Q: What does r2SCAN + harmonic transition-state theory give for H_{i} migration in NiSi2 (nickel disilicide) (space group Fm-3m, #225) (tunneling neglected) (remark: not checked against measurements; most of the impurity would be trapped at vacancies, so a measured diffusivity would be lower; reaching this path from the most stable site may cost more)?
A: The log10 diffusivity (m²/s, T = 100 °C) is -9.0, the log10 diffusivity (m²/s, T = 400 °C) is -7.9, the log10 diffusivity (m²/s, T = 800 °C) is -7.6, the diffusion E_a (local Arrhenius slope, 400 °C) is 0.13 eV and the log10 D_0 (D_0 in m²/s, T = 400 °C) is -6.9.

Task: estimate the LAK on r2SCAN geometries result for an O atom (bonded to 1 In, 1 Ga and 1 Zn; 3.83 Å from the defect) at an O vacancy (charge +2; the missing O was bonded to 2 In and 2 Zn; nearest metals Zn at 2.1 Å, In at 2.2 Å, In at 2.6 Å, Zn at 2.8 Å and Zn at 3.1 Å) in amorphous In-Ga-Zn oxide (In:Ga:Zn = 5:1:6) (remark: such values missed their lab check; a learned potential made the glass).
Answer: ¹⁷O QCC (C_Q) 4.55 MHz

Q: What does PBEsol on HSE06 geometries give for an Au-for-Ga substitution (AuGa) in GaAs (gallium(III) arsenide) (net charge 0, S = 1 spin state, roughly trigonal (C_3v)) (remark: the ground state is unsure; sensitive to the k-mesh)?
A: The integrated spin density summed over all As sites is 1.43 electrons, the integrated spin density summed over all Au sites is 0.27 electrons and the integrated spin density summed over all Ga sites is 0.31 electrons.

Q: What does rev-vdW-DF2 give for PtF6(gas) + 2 NH3(gas) → Pt(solid) + N2(gas) + 6 HF(gas) (remark: this method missed its lab check, putting depositions too far uphill)?
A: The reaction energy from total electronic energies is -6.89 eV, the free energy of reaction, ΔG_r, at 200 °C and a partial pressure of 1 bar for each gas is -9.72 eV, the free energy of reaction, ΔG_r, at 300 °C and a partial pressure of 1 bar for each gas is -10.26 eV and the free energy of reaction, ΔG_r, at 400 °C and a partial pressure of 1 bar for each gas is -10.81 eV.

Q: What does HSE06 hybrid DFT give for Sr on La's site in hexagonal La2O3 (space group P-3m1) (net spin 1 μB at charge 0 and 0 μB at charge -1) (remark: the same atoms are lower as another defect)?
A: The configuration-coordinate difference ΔQ between the q = 0 and q = -1 equilibrium geometries is 3.66 amu^½ Å and the max. atomic displacement, 0/-1 is 0.14 Å.

Task: estimate the r2SCAN meta-GGA result for brittle cleavage along a (0001) sheet of Y solutes occupying Ru lattice sites in Ru (ruthenium metal) (space group P63/mmc, #194) (Γ_Y = 3.95 nm⁻² (1 per 4 primitive 2D cells), cell charge q = 0, cut between atomic planes spaced by 2.13 Å, post-cleavage state with Y on the geometry-optimized surface).
Answer: Bader charge on Y 1.54 e, minimum Y-Ru distance 2.869 Å and Y height above the topmost host atom 0.96 Å

Q: What does r2SCAN meta-GGA give for bismuth in place of an tantalum atom in amorphous Ru50Ta50 (sample mean, one value per site) (remark: a learned potential made the glass)?
A: The Bader charge of Bi is -0.10 e, the Bader volume of Bi is 20.6 Å^3, the m_Bi is 0 Bohr magnetons and the distance between Bi and the closest atom is 2.74 Å.

Task: estimate the HSE06 (partly with r2SCAN force constants) + T-matrix and Boltzmann transport result for the oxygen monovacancy (V_O) in ZnInGaO4 (indium gallium zinc oxide) (space group R3m, #160) (1×10²⁰ cm⁻³ neutral defects on Zn1In3-coordinated oxygen sites of the ordered structure) (remark: the same calculation in r2SCAN missed its lab check; the real, disordered material conducts heat much less well; a lower structure may have been missed; this charge state may not be the stable one).
Answer: avg. phonon-defect relaxation rate 1/τ_def (f = 0.5 THz) 0.086 ns⁻¹

Q: What does r2SCAN+rVV10//rev-vdW-DF2 give for one more H atom on NiAl(110) with Al/Ni termination and 10.7 H per nm² already adsorbed (A = 0.94 nm²) (remark: the same calculation in rev-vdW-DF2 missed its lab check on clean surfaces)?
A: The formation energy referenced to gas-phase H2 is -0.04 eV and the ΔΔE_ads vs. clean surface (positive = weaker binding) is 0.41 eV.

Q: What does LAK on r2SCAN geometries give for an O atom (neighbours Ga at 1.86 Å (which has 4 O), Ga at 1.89 Å (5 O), In at 2.10 Å (5 O); 2.72 Å from the defect) at an O vacancy (charge 0; the missing O was bonded to 2 Ga; nearest metals Ga at 1.6 Å, Ga at 1.7 Å, Ga at 2.6 Å, In at 3.3 Å and In at 3.5 Å) in amorphous In-Ga mixed oxide with a molar In-to-Ga ratio of 1:2 (remark: such values missed their lab check; a learned potential made the glass)?
A: The ¹⁷O QCC (C_Q) is 5.12 MHz and the η (EFG) is 0.58.

Q: What does r2SCAN on HSE06 geometries give for the B–Sc complex (BAl–ScAl) in AlN (aluminum nitride) (charge -1, spin 1/2, about C1 symmetry, nucleus: N with 4 Al at 1.89 to 1.94 Å and 1 Sc at 2.86 Å, 2.86 Å from the atom with the most spin)?
A: The ¹⁴N quadrupole coupling constant e²qQ/h is 0.57 MHz and the ∫(ρ↑ − ρ↓) dV over the atom's Voronoi cell is 0.044 electrons.

Task: estimate the PBEsol ΔSCF on HSE06 geometries result for a C atom (bonded to 4 Si at 1.88 to 1.91 Å; 2.8 Å from the defect's centre; 1.3 Å into the 4H-SiC from the interface at the Si face (0001) of 4H-SiC) at interstitial H (charge 0; spin moment 1 μB; 1.5 Å into the amorphous SiO2 from the interface at the Si face (0001) of 4H-SiC) in a stack of nitrided SiO2 on the polar faces of 4H-SiC (remark: atoms' shifts narrowly missed their lab check; one small model of the interface; the mean of any spin-split line; includes a wider rearrangement of the stack; atoms move off their sites).
Answer: ΔE_B(C 1s) relative to the same atom in the defect-free system 1.38 eV

Task: estimate the HSE06 hybrid DFT result for the N–P complex (NO–PSi) in zircon (ZrSiO4) (charge +1, spin 1/2, about Cs symmetry, nucleus: P with 3 O at 1.54 Å and 1 N at 1.63 Å, part of the defect, 1.63 Å from the atom with the most spin) (remark: the isotropic part lacks core polarization).
Answer: weakest principal phosphorus-31 hyperfine coupling -84.9 MHz, ³¹P A-tensor principal component of second-largest magnitude -85.2 MHz and ³¹P principal hyperfine coupling constant (largest in magnitude) -91.4 MHz

Task: estimate the r2SCAN meta-GGA result for AlAs (aluminum arsenide) (space group F-43m, #216) ((110) biaxial tension, equal in-plane strains, zero out-of-plane normal stress).
Answer: min. phonon freq. (14% biaxial strain, small-supercell q-points, excl. Γ acoustic modes, imaginary if < 0) 2.52 THz

Q: What does r2SCAN+rVV10 on r2SCAN geometries give for one impact of a neutral 50 eV Ar atom on initially bare TiN(100), after adding 8.4 Cl per nm² (incident normally, aim point 0.1 Å from the uppermost atom, Cl, path passing Cl 2.2 Å above the top at 0.10 Å and Ti at the top at 0.10 Å, slab at 0 K) (remark: not checked against measurements; an atom too slow to escape was removed all the same; one trajectory, not a mean)?
A: The lasting change in total energy on going from the undisturbed target and free incident particle to the relaxed target plus any departed particles at rest is 3.07 eV.

Task: estimate the HSE06 hybrid DFT result for an N dangling bond (backed by three Ga) near the interface of HfO2 on GaN(0001) (1.2 Å into the GaN from interface 2, the N face, (000-1), of GaN against HfO2, total charge 0, reaction: N• + H2 → N-H + H) (remark: one path at one site in one model; the released atom ends up bonded, not free; the products have a lower arrangement; not checked against measurements).
Answer: final-state energy, E_FS, with the bare neutral dangling bond and H2 in the gas phase as the energy zero -1.29 eV

Task: estimate the G0W0@ωB97X-D3(BJ)//ωB97X-D3(BJ) result for gaseous ZnCl(hfac) (name: chloro(hexafluoroacetylacetonato)zinc) (remark: not checked against measurements).
Answer: negative of the energy of occupied level 26 relative to vacuum, counted from the highest, degenerate levels grouped 22.7 eV, negative of the energy of occupied level 27 relative to vacuum, counted from the highest, degenerate levels grouped 24.4 eV, negative of the energy of occupied level 28 relative to vacuum, counted from the highest, degenerate levels grouped 24.5 eV, negative of the energy of occupied level 29 relative to vacuum, counted from the highest, degenerate levels grouped 25.3 eV, negative of the energy of occupied level 30 relative to vacuum, counted from the highest, degenerate levels grouped 26.4 eV and negative of the energy of occupied level 31 relative to vacuum, counted from the highest, degenerate levels grouped 33.6 eV

Task: estimate the r2SCAN meta-GGA result for an O atom (bonded to 3 Ga; 2.82 Å from the defect) at an O vacancy holding one H (charge -1; as H on metal; the missing O was bonded to 3 Ga; nearest metals Ga at 1.8 Å, Ga at 1.8 Å, Ga at 2.6 Å, Ga at 3.4 Å and Ga at 3.5 Å) in amorphous In-Ga mixed oxide with a molar In-to-Ga ratio of 1:5 (remark: such values missed their lab check; a learned potential made the glass; metals trap two of the electrons, and in HSE06 such forms are almost never as stable as charge +1; includes a lasting rearrangement of the glass).
Answer: ¹⁷O QCC (C_Q) 5.55 MHz and η (EFG) 0.35

Task: estimate the r2SCAN meta-GGA result for Ge on Si's site next to Mg on Si's site in 4H-SiC (space group P63mc) (on the hexagonal site of Si and the quasi-cubic site of Si, net spin 1 μB at charge -1 and 0 μB at charge -2) (remark: the pair isn't bound at some charges; such barriers missed their lab check, and real ones can be far lower).
Answer: classical barrier to electron trapping by the defect in charge state -1, from configuration-coordinate curves 1.08 eV, electron capture barrier from Marcus theory (initial charge state -1) 1.87 eV and Marcus hole-capture barrier, q = -2 0.41 eV

Task: estimate the rev-vdW-DF2 result for the band of the bend of OH bonded to Hf and Si (one mode per cell) at the reacting site before the step O-HfCl3* + MeOH → O-HfCl2(OMe)* + HCl (earlier: HfCl4 binds at O-H and loses Cl as HCl) on SiO2(101) (α-cristobalite, 4.9 single silanols/nm²) (simulation cell of 1.6 nm²) (remark: not checked against measurements).
Answer: out-of-plane IR intensity per cell 83 km/mol

Task: estimate the RPBE on rescaled rev-vdW-DF2 geometries result for one Pd atom replacing an Si atom in the topmost plane of the C54-TiSi2(131) surface terminated by both Si and Ti (a < b < c setting) (remark: the same calculation in rev-vdW-DF2 missed its lab check on pure metals).
Answer: formation energy of substitutional Pd on the Si site (referenced to the elemental solids) 0.16 eV and solute segregation energy (zero at the corresponding site 4.6 Å deep, negative where this site is more stable) -0.95 eV

Q: What does DD-PBE0 on HSE06 geometries give for the Nb–Y complex (NbZr–YZr) in monoclinic zirconium dioxide (space group P21/c, #14) (charge -1, spin 1/2, about C1 symmetry, nucleus: O with 3 Zr at 2.12 to 2.29 Å and 1 Nb at 2.20 Å, 2.2 Å from the atom with the most spin)?
A: The isotropic part of the ¹⁷O hyperfine tensor is 0.48 MHz, the electron–nuclear dipolar coupling constant T for ¹⁷O (A∥ = A_iso + 2T) is -3.29 MHz and the ∫(ρ↑ − ρ↓) dV over the atom's Voronoi cell is 0.029 electrons.

Task: estimate the RPBE//r2SCAN+rVV10 result for the etch step CHF3(g) → CF2 (on 2 Si) + F (on 1 Si) + H (on 1 Si), with the surface's Si-Si parted (CHF3 breaking its C-F bond) on bare Si(111), with adatoms and rest atoms (2×2) (1.54 nm² cell) (remark: not checked against measurements).
Answer: binding energy of the reactant on the surface before reaction (negative if bound) 0.07 eV and reaction energy with the separated reactants as the zero of energy -2.17 eV

Q: What does ωB97M-V//r2SCAN+rVV10 give for the reaction Hf* + F* + HNMe2(g) → Hf(NMe2)* + HF(g) at a top Hf atom (originally bonded to 6 F) on amorphous HfOF2 (a-HfOF2) (cell area 1.39 nm²) (remark: not checked against measurements; one site of one small amorphous model)?
A: The reaction energy of the ligand's uptake is 0.73 eV.

Task: estimate the HISS result for Zn on Y's site in cubic Y2O3 (space group Ia-3) (on the Y site with 6 O neighbours at a mean 2.28 Å, net spin 3 μB at charge +2 and 2 μB at charge +1, in a metastable form at charge +1) (remark: the same atoms are lower as another defect; the spin is unsure; such values missed their lab check).
Answer: Franck–Condon shift d_FC in charge state +2, from the geometry of charge state +1 1.33 eV, Huang-Rhys parameter for charge state +2, from the relaxed geometry of charge state +1 38, effective phonon energy at charge +2, +2/+1 configuration coordinate 30 meV, Franck–Condon shift d_FC in charge state +1, from the geometry of charge state +2 1.39 eV, Huang-Rhys parameter for charge state +1, from the relaxed geometry of charge state +2 38 and effective phonon energy at charge +1, +2/+1 configuration coordinate 32 meV

Task: estimate the ωB97X-D3(BJ) result for the reaction CpNi(NO)(g) + HI(g) → NiI(NO)(g) + C5H6(g).
Answer: newly formed H–C bond distance in product 2 1.11 Å and H–C Mayer bond order in the second product (new bond) 0.92

Task: estimate the r2SCAN meta-GGA result for tetragonal P42/nmc HfO2 with Sc and V substituting 6.25% and 6.25% of the cations, respectively (fully relaxed Hf28Sc2V2O64 supercell, one special quasi-random structure) (remark: not checked against measurements; the tetragonal cell is distorted, and is tetragonal only on average; the cell is held, and may deform if free).
Answer: average high-frequency dielectric constant ε_∞ 4.85

Q: What does HISS give for In_P point defect near the interface of a coherent In0.5Ga0.5As epilayer on InP(001) (2.1 Å inside the InP layer from interface no. 1, 4-fold In coordination) (remark: one site in one model; the same calculation in HSE06 missed its lab check)?
A: The thermodynamic charge transition level ε(+1/0) referenced to the In0.5Ga0.5As valence band maximum is 0.24 eV and the thermodynamic charge transition level ε(0/-1) referenced to the In0.5Ga0.5As valence band maximum is 0.59 eV.

Task: estimate the r2SCAN-D4/SMD//B3LYP-D4 with 12 explicit outer waters result for the aqueous equilibrium [Ce(H2O)8]³⁺ + C3H6NO2⁻ ⇌ [Ce(C3H6NO2)(H2O)6]²⁺ + 2 H2O (ligand, in any protonation state: β-alaninate) (remark: the same calculation in ωB97M-V/SMD missed its lab check; the method's mean absolute error on like measurements is 2.9 log units; Ce's f orbital was held fixed, which can move it by several kJ/mol).
Answer: log10 of the stability constant at 25 °C 4.1

Q: What does PBEsol on r2SCAN+rVV10 geometries give for a tetragonal-phase (P4mm) BaTiO3 (001) capacitor with a SrO-ended SrRuO3(001) lower electrode and an Ir(001) upper electrode, shorted (N = 17 cation planes, TiO2 termination, cubic-perovskite SrRuO3 and fcc Ir strained into registry with the film, abrupt monodomain model, down-polarized) (remark: not checked against measurements; sensitive to spin; a band edge is near the Fermi level in r2SCAN+rVV10, so carriers may spill into the film)?
A: The E_z in the film (+z along the out-of-plane polarization) is -1.0 MV/cm.

Q: What does harmonic transition-state theory on RPBE//rev-vdW-DF2 give for the reaction H2O* → OH* + H* on Mo(321) precovered with 10.8 F per nm² (1.11 nm² cell) (remark: the barrier may be too high, as the path starts above the reactants' lowest state; the layer rearranges into a higher form than its reference, and a lower one may exist)?
A: The log10 k_f(200 °C) in s⁻¹ is 4.0, the log10 k_f(300 °C) in s⁻¹ is 5.4, the log10 k_f(400 °C) in s⁻¹ is 6.4, the 300 °C reverse rate constant per site at unit coverages, log10(k/s⁻¹) is 1.9 and the log10 of the probability of reaction per impinging gas molecule at 300 °C, provided the layer does not block it is -10.6.

Task: estimate the HSE06 hybrid DFT result for the Mg–W complex (MgHf–WHf) in monoclinic hafnia (charge -1, spin 1/2, about C1 symmetry, nucleus: Hf with 7 O at 2.04 to 2.23 Å, 3.42 Å from the atom with the most spin).
Answer: ∫(ρ↑ − ρ↓) dV over the atom's Voronoi cell 0.004 electrons, site-projected net spin of s character (PAW sphere) 0.001 electrons and d-projected spin magnetization within the atom's PAW sphere 0.003 electrons